Computed values

orthorhombic ZrMn<sub>5</sub>Ga<sub>7</sub> (Imm2, No. 44) by DFT-r2SCAN → principal component of the electric field gradient at the zirconium site 2.17 ×10²¹ V/m², asymmetry parameter η of the Zr EFG tensor 0.05, Zr NQCC (absolute value) 9.25 MHz, highest zero-field quadrupole resonance frequency of the Zr nuclei 2.77 MHz
orthorhombic Hf<sub>3</sub>Ru (Immm, No. 71) by DFT-r2SCAN → principal component of the electric field gradient at the ruthenium site -4.14 ×10²¹ V/m², asymmetry parameter η of the Ru EFG tensor 0.52, Ru NQCC (absolute value) 46.1 MHz, highest zero-field quadrupole resonance frequency of the Ru nuclei 13.2 MHz
orthorhombic Y<sub>3</sub>ZnS<sub>2</sub> (Immm, No. 71) by DFT-r2SCAN → principal component of the electric field gradient at the zinc site 4.50 ×10²¹ V/m², asymmetry parameter η of the Zn EFG tensor 0.51, Zn NQCC (absolute value) 13.3 MHz, highest zero-field quadrupole resonance frequency of the Zn nuclei 3.80 MHz, principal component of the electric field gradient at the sulfur site -0.38 ×10²¹ V/m², asymmetry parameter η of the S EFG tensor 0.89
ZrCuAl (P-62m) by DFT-r2SCAN → principal component of the electric field gradient at the zirconium site -8.49 ×10²¹ V/m², asymmetry parameter η of the Zr EFG tensor 0.61, Zr NQCC (absolute value) 36.1 MHz, highest zero-field quadrupole resonance frequency of the Zr nuclei 10.2 MHz, principal component of the electric field gradient at the aluminum site -0.94 ×10²¹ V/m², asymmetry parameter η of the Al EFG tensor 0.34
Y12Co6Si (Im-3) by DFT-r2SCAN → principal component of the electric field gradient at the yttrium site -5.04 ×10²¹ V/m², asymmetry parameter η of the Y EFG tensor 0.22, principal component of the electric field gradient at the cobalt site 6.14 ×10²¹ V/m², asymmetry parameter η of the Co EFG tensor 0.80, Co NQCC (absolute value) 62.3 MHz, highest zero-field quadrupole resonance frequency of the Co nuclei 12.4 MHz
In2O(PO4) (P-1) by DFT-r2SCAN → principal component of the electric field gradient at the phosphorus site 1.03 ×10²¹ V/m², asymmetry parameter η of the P EFG tensor 0.63
C22H24N2O6 (P-1) by r²SCAN+rVV10 → principal component of the electric field gradient at the nitrogen site -6.83 ×10²¹ V/m², asymmetry parameter η of the N EFG tensor 0.05, N NQCC (absolute value) 3.38 MHz, highest zero-field quadrupole resonance frequency of the N nuclei 2.58 MHz
C6H22Cl4N2Sn (P-1) by r²SCAN+rVV10 → principal component of the electric field gradient at the nitrogen site 2.07 ×10²¹ V/m², asymmetry parameter η of the N EFG tensor 0.95, N NQCC (absolute value) 1.02 MHz, highest zero-field quadrupole resonance frequency of the N nuclei 1.01 MHz, principal component of the electric field gradient at the tin site -54.8 ×10²¹ V/m², asymmetry parameter η of the Sn EFG tensor 0.03
CaGeF6 (Fm-3m) by DFT-r2SCAN → principal component of the electric field gradient at the calcium site 0.00 ×10²¹ V/m², principal component of the electric field gradient at the germanium site 0.00 ×10²¹ V/m², principal component of the electric field gradient at the fluorine site 14.6 ×10²¹ V/m², asymmetry parameter η of the F EFG tensor 0.00
monoclinic Sn<sub>3</sub>BrF<sub>5</sub> (P2<sub>1</sub>/c, No. 14) by DFT-r2SCAN → principal component of the electric field gradient at the bromine site 2.86 ×10²¹ V/m², asymmetry parameter η of the Br EFG tensor 0.69, Br NQCC (absolute value) 21.4 MHz, highest zero-field quadrupole resonance frequency of the Br nuclei 11.5 MHz
monoclinic Ca<sub>2</sub>LaPd<sub>4</sub>Ga<sub>2</sub> (C2/m, No. 12) by DFT-r2SCAN → principal component of the electric field gradient at the calcium site -2.04 ×10²¹ V/m², asymmetry parameter η of the Ca EFG tensor 0.65, Ca NQCC (absolute value) 2.01 MHz, highest zero-field quadrupole resonance frequency of the Ca nuclei 0.412 MHz, principal component of the electric field gradient at the lanthanum site -13.2 ×10²¹ V/m², asymmetry parameter η of the La EFG tensor 0.35
monoclinic C<sub>7</sub>H<sub>11</sub>N<sub>3</sub>O (P2<sub>1</sub>/m, No. 11) by r²SCAN+rVV10 → principal component of the electric field gradient at the oxygen site 11.1 ×10²¹ V/m², asymmetry parameter η of the O EFG tensor 0.06, O NQCC (absolute value) 6.84 MHz, highest zero-field quadrupole resonance frequency of the O nuclei 2.05 MHz
tetragonal Zr<sub>2</sub>Ru<sub>5</sub>SiB<sub>2</sub> (P4/mbm, No. 127) by DFT-r2SCAN → principal component of the electric field gradient at the boron site 0.04 ×10²¹ V/m²
BaB4S7 (Pmn21) by DFT-r2SCAN → principal component of the electric field gradient at the barium site 2.62 ×10²¹ V/m², asymmetry parameter η of the Ba EFG tensor 0.44, Ba NQCC (absolute value) 14.9 MHz, highest zero-field quadrupole resonance frequency of the Ba nuclei 7.70 MHz
orthorhombic ZrTiRh (Imma, No. 74) by DFT-r2SCAN → principal component of the electric field gradient at the zirconium site 4.87 ×10²¹ V/m², asymmetry parameter η of the Zr EFG tensor 0.21, Zr NQCC (absolute value) 20.7 MHz, highest zero-field quadrupole resonance frequency of the Zr nuclei 6.16 MHz, principal component of the electric field gradient at the titanium site 2.38 ×10²¹ V/m², asymmetry parameter η of the Ti EFG tensor 0.51
orthorhombic C<sub>9</sub>H<sub>8</sub>OS (P2<sub>1</sub>2<sub>1</sub>2<sub>1</sub>, No. 19) by r²SCAN+rVV10 → principal component of the electric field gradient at the oxygen site 16.4 ×10²¹ V/m², asymmetry parameter η of the O EFG tensor 0.25, O NQCC (absolute value) 10.1 MHz, highest zero-field quadrupole resonance frequency of the O nuclei 3.00 MHz, principal component of the electric field gradient at the sulfur site -18.9 ×10²¹ V/m², asymmetry parameter η of the S EFG tensor 0.27
hexagonal LaMgSn (P6<sub>3</sub>/mmc, No. 194) by DFT-r2SCAN → principal component of the electric field gradient at the lanthanum site -4.45 ×10²¹ V/m², asymmetry parameter η of the La EFG tensor 0.00, La NQCC (absolute value) 22.2 MHz, highest zero-field quadrupole resonance frequency of the La nuclei 4.75 MHz, principal component of the electric field gradient at the magnesium site 1.90 ×10²¹ V/m², asymmetry parameter η of the Mg EFG tensor 0.00
rhombohedral ScInTeSe (R3m, No. 160) by r²SCAN+rVV10 → principal component of the electric field gradient at the scandium site 0.007 ×10²¹ V/m², asymmetry parameter η of the Sc EFG tensor 0.00, Sc NQCC (absolute value) 0.038 MHz, highest zero-field quadrupole resonance frequency of the Sc nuclei 0.008 MHz, principal component of the electric field gradient at the indium site -3.34 ×10²¹ V/m², asymmetry parameter η of the In EFG tensor 0.00
BaPd2Si2 (Cmcm) by DFT-r2SCAN → principal component of the electric field gradient at the barium site -13.2 ×10²¹ V/m², asymmetry parameter η of the Ba EFG tensor 0.94, Ba NQCC (absolute value) 75.1 MHz, highest zero-field quadrupole resonance frequency of the Ba nuclei 42.7 MHz, principal component of the electric field gradient at the palladium site 8.69 ×10²¹ V/m², asymmetry parameter η of the Pd EFG tensor 0.53
tetragonal MnAgZn<sub>6</sub> (P4/mmm, No. 123) by DFT-r2SCAN → principal component of the electric field gradient at the manganese site 0.74 ×10²¹ V/m², asymmetry parameter η of the Mn EFG tensor 0.00, Mn NQCC (absolute value) 5.94 MHz, highest zero-field quadrupole resonance frequency of the Mn nuclei 1.78 MHz, principal component of the electric field gradient at the silver site 0.40 ×10²¹ V/m², asymmetry parameter η of the Ag EFG tensor 0.00
rhombohedral Ag<sub>3</sub>BiS<sub>3</sub> (R-3, No. 148) by DFT-r2SCAN → principal component of the electric field gradient at the silver site -1.79 ×10²¹ V/m², asymmetry parameter η of the Ag EFG tensor 0.86, principal component of the electric field gradient at the bismuth site -3.30 ×10²¹ V/m², asymmetry parameter η of the Bi EFG tensor 0.00, Bi NQCC (absolute value) 33.6 MHz, highest zero-field quadrupole resonance frequency of the Bi nuclei 5.61 MHz
orthorhombic Ni<sub>2</sub>Pd<sub>3</sub>Pt<sub>3</sub> (Immm, No. 71) by DFT-r2SCAN → principal component of the electric field gradient at the nickel site 1.90 ×10²¹ V/m², asymmetry parameter η of the Ni EFG tensor 0.29, Ni NQCC (absolute value) 7.46 MHz, highest zero-field quadrupole resonance frequency of the Ni nuclei 3.78 MHz
NbO-type MoN by DFT-r2SCAN → principal component of the electric field gradient at the molybdenum site 2.10 ×10²¹ V/m², asymmetry parameter η of the Mo EFG tensor 0.00, Mo NQCC (absolute value) 1.12 MHz, highest zero-field quadrupole resonance frequency of the Mo nuclei 0.335 MHz, principal component of the electric field gradient at the nitrogen site 1.20 ×10²¹ V/m², asymmetry parameter η of the N EFG tensor 0.00
Ba3P2 (P-3m1) by r²SCAN+rVV10 → principal component of the electric field gradient at the phosphorus site 0.184 ×10²¹ V/m², asymmetry parameter η of the P EFG tensor 0.00